Computed values

LAK predicts that La3Pd4Si4 (space group Immm) (r2SCAN structure, axes a < b < c) has a ρλ along the a axis at constant λ of 14.1 ×10⁻¹⁶ Ω m², a ρλ along the b axis at constant λ of 15.8 ×10⁻¹⁶ Ω m², a ρλ along the c axis at constant λ of 30.4 ×10⁻¹⁶ Ω m² and a ρλ (constant λ, from direction-averaged σ) of 17.9 ×10⁻¹⁶ Ω m².
HSE06 hybrid DFT gives ZrIn2 (space group I4_1/amd, #141) (r2SCAN structure) a ρλ along the a axis at constant λ of 22.1 ×10⁻¹⁶ Ω m², a ρλ along the c axis at constant λ of 34.1 ×10⁻¹⁶ Ω m² and a ρλ (constant λ, from direction-averaged σ) of 25.0 ×10⁻¹⁶ Ω m².
r2SCAN meta-GGA gives Cs2AgAuCl6 (space group Fm-3m) (r2SCAN structure) (remark: without dispersion, so weakly bound layers or chains may lie too far apart) a ρ₀λ product (constant mean free path approximation) of 37.8 ×10⁻¹⁶ Ω m².
DFT (PBEsol) predicts that LuAlB4 (space group Pbam, #55) (r2SCAN structure, axes c < a < b) has a ρλ along the a axis at constant λ of 33.0 ×10⁻¹⁶ Ω m², a ρλ along the b axis at constant λ of 33.1 ×10⁻¹⁶ Ω m², a ρλ along the c axis at constant λ of 13.8 ×10⁻¹⁶ Ω m² and a ρλ (constant λ, from direction-averaged σ) of 22.6 ×10⁻¹⁶ Ω m².
HSE06 hybrid DFT predicts that Li2LaTa2O7 (space group I4/mmm, #139) (r2SCAN structure) has a ρλ along the a axis at constant λ of 26.3 ×10⁻¹⁶ Ω m², a ρλ along the c axis at constant λ of 21500 ×10⁻¹⁶ Ω m² and a ρλ (constant λ, from direction-averaged σ) of 39.4 ×10⁻¹⁶ Ω m².
LAK predicts that LuMo6Se8 (space group R-3, #148) (r2SCAN structure) has a ρλ along the a axis at constant λ of 111 ×10⁻¹⁶ Ω m², a ρλ along the c axis at constant λ of 25.3 ×10⁻¹⁶ Ω m² and a ρλ (constant λ, from direction-averaged σ) of 52.2 ×10⁻¹⁶ Ω m².
HSE06 hybrid DFT predicts that La3Pt2 (space group R-3, #148) (r2SCAN structure) has a ρλ along the a axis at constant λ of 29.6 ×10⁻¹⁶ Ω m², a ρλ along the c axis at constant λ of 27.5 ×10⁻¹⁶ Ω m² and a ρλ (constant λ, from direction-averaged σ) of 28.8 ×10⁻¹⁶ Ω m².
r2SCAN meta-GGA predicts that Pd2Si (space group P-62m, #189) (remark: not checked against measurements; the phonons aren't converged) has a ρλ along the a axis at constant λ of 21.9 ×10⁻¹⁶ Ω m², a ρλ along the c axis at constant λ of 14.3 ×10⁻¹⁶ Ω m² and a direction-averaged ρ₀λ product (constant mean free path approximation) of 18.6 ×10⁻¹⁶ Ω m².
HSE06 hybrid DFT predicts that BaAlGe (space group P-6m2) (r2SCAN structure) (remark: the lattice has imaginary phonons at 295 K in one or more functionals) has a ρλ along the a axis at constant λ of 18.7 ×10⁻¹⁶ Ω m², a ρλ along the c axis at constant λ of 39.0 ×10⁻¹⁶ Ω m² and a ρλ (constant λ, from direction-averaged σ) of 22.6 ×10⁻¹⁶ Ω m².
LAK gives Zr3Al3C5 (space group P6_3/mmc, #194) (r2SCAN structure) a ρλ along the a axis at constant λ of 22.5 ×10⁻¹⁶ Ω m², a ρλ along the c axis at constant λ of 1560 ×10⁻¹⁶ Ω m² and a ρλ (constant λ, from direction-averaged σ) of 33.5 ×10⁻¹⁶ Ω m².
LAK gives ScPtZn (space group Cmcm, #63) (r2SCAN structure, axes a < c < b) a ρλ along the a axis at constant λ of 9.84 ×10⁻¹⁶ Ω m², a ρλ along the b axis at constant λ of 17.9 ×10⁻¹⁶ Ω m², a ρλ along the c axis at constant λ of 14.7 ×10⁻¹⁶ Ω m² and a ρλ (constant λ, from direction-averaged σ) of 13.3 ×10⁻¹⁶ Ω m².
r2SCAN + SOC predicts that La4MgIr (space group F-43m, #216) (r2SCAN structure) has a ρ₀λ product (constant mean free path approximation) of 48.3 ×10⁻¹⁶ Ω m².